DFT results

Task: estimate the MACE-MPA-0 (machine-learned potential) result for NaIn3P2Se2 (P-4m2).
Answer: frequency of the lowest Γ-point optical mode (negative values denote imaginary frequencies) 36.58 cm^-1